{"formula": "Mo3NiB3", "sg": "Cmcm", "xc": "a sum over the Fermi surface (r2SCAN on LDA's structure, without spin-orbit coupling)", "ρλ along the worst axis [10⁻¹⁶ Ω m²]": 15.4, "majority-minus-minority spin polarisation of the current [%]": 0.0}
{"formula": "hexagonal strontium nickel germanide (SrNi3Ge2)", "sg": "P6_3/mmc", "xc": "a sum over the Fermi surface (r2SCAN on LDA's structure, without spin-orbit coupling)", "ρλ along the worst axis [10⁻¹⁶ Ω m²]": 107.1, "majority-minus-minority spin polarisation of the current [%]": 0.0}
{"formula": "trigonal Ta2BSe2", "sg": "P-3m1", "xc": "r2SCAN+D4", "ρλ along the worst axis [10⁻¹⁶ Ω m²]": 402.1, "mean plasma frequency ω_p,∥ parallel to the layers [eV]": 4.68}
{"formula": "monoclinic Zr4PSI4", "sg": "P2/m", "xc": "a sum over the Fermi surface (r2SCAN on LDA's structure, without spin-orbit coupling)", "ρλ along the worst axis [10⁻¹⁶ Ω m²]": 242.0, "majority-minus-minority spin polarisation of the current [%]": 0.0}